DFT results

orthorhombic Co₃Ru₂(110) slab (Immm), film 8.4 angstroms in thickness by LDA → DOS near E_F (about ±0.2 eV) 1.534 states/eV per atom, spin polarization P close to the Fermi level -29.71 %, highest spin magnetic moment among all atomic sites 1.592 Bohr magnetons
orthorhombic CuNiYLa (Amm2) by r²SCAN+rVV10 → cell volume per atom 22.0 Å³ per atom